DFT results

Crystal  Space group  Method  Result
Zn3In2O6  P2_1/m  DFT (r2SCAN)  magnetic moment 0.00 μB/atom
CuGeAsS  R3m  hybrid DFT (HSE06)  calculated band gap 0.34 eV
ZnMn3Al8O16  P-4m2  r2SCAN+U  shear modulus 90 GPa; Young's modulus 235 GPa
Nb4Al2C3  P63/mmc  DFT (r2SCAN)  bulk modulus 193 GPa